Simulation summary

| Formula | Symmetry | System | Theory | Remark | Formation energy E<sub>f</sub> [eV] |
|---|---|---|---|---|---|
| ZrFe12 | Immm | neutral N interstitial, 26-atom cell, Fe-rich | r2SCAN+rVV10 | doubtful: it includes the strain energy of another functional's geometry | -2.1 |
| rhombohedral Ti<sub>8</sub>C<sub>4</sub>NO<sub>3</sub> | No. 166 | neutral antisite nitrogen on the carbon sublattice (site 2 of 2), 32-atom supercell, elemental reference states | DFT (r2SCAN) | - | -1.6 |
| La2Pt4AlGe3 | P-4m2 | neutral La vacancy, 30-atom cell, from the pure elements | r2SCAN+SOC | doubtful: it includes the strain energy of another functional's geometry | 4.6 |
| Nb2WMoSi8 | Cmm2 | neutral W-on-Si antisite (next to 1 Mo, 4 Nb and 5 Si), 36-atom cell, from the pure elements | SG4 | doubtful: it includes the strain energy of another functional's geometry | 3.1 |